* hexagonal AlY2P3 [P-6m2]: PET-MAD-S 1.6 (machine-learned potential) energy of formation -1.14 eV per atom